[r2SCAN+rVV10] GaSb-I, Cl substitutional on Sb (remark: this charge state isn't settled): nearest-neighbour Cl–Ga distance, charge state +2 = 2.49 Å, Cl off-site displacement, q = +2 = 0.35 Å, nearest-neighbour Cl–Ga distance, charge state 0 = 2.49 Å, Cl off-site displacement, q = 0 = 1.03 Å, nearest-neighbour Cl–Ga distance, charge state -2 = 2.44 Å, Cl off-site displacement, q = -2 = 1.55 Å